Within HSE06 on r²SCAN geometries, a Ga atom (bonded to 4 O; to 5 O without the defect; 3.78 Å from the defect) at an O vacancy holding one H (charge -1; as H on metal; the missing O was bonded to 1 Ga and 2 Zn; nearest metals Ga at 1.8 Å, Zn at 2.1 Å, In at 2.5 Å, Zn at 3.0 Å and Zn at 3.4 Å) in non-crystalline InGaZnO₄ (remark: such values missed their lab check; a learned potential made the glass; metals trap two of the electrons, and in HSE06 such forms are almost never as stable as charge +1; includes a lasting rearrangement of the glass) is found to have a quadrupole interaction constant C_Q of the ⁷¹Ga nucleus of 17.4 MHz.

Within DFT-r2SCAN, a Ga atom (bonded to 5 O; 2.18 Å from the defect) at an O vacancy holding two H (charge +2; as one H on metal and a hydroxyl; the missing O was bonded to 3 Ga; nearest metals Ga at 1.8 Å, Ga at 1.9 Å, Ga at 2.2 Å, Ga at 2.8 Å and Ga at 2.9 Å) in non-crystalline Ga₂O₃ (remark: such values missed their lab check; a learned potential made the glass; the sign means little, as η is near 1) is found to have a quadrupole interaction constant C_Q of the ⁷¹Ga nucleus of -10.2 MHz and an EFG asymmetry parameter η of 0.90.